DFT results

When CuAgCo$_{2}$ [P2/m] is calculated with SCAN, the density of states within about 0.2 eV of the Fermi energy is 0.483 states/eV per atom, the average Fermi velocity is 4.998 10⁵ m/s, the near-E$_{F}$ spin polarization is -49.56 % and the largest local magnetic moment (spin contribution) is 1.926 μB.